Computed values

Within PBEsol, the (100) surface of SrLa2Sn2 (P4/mbm) (13.5 Å film) is found to have a specific surface energy of 1.07 J/m2.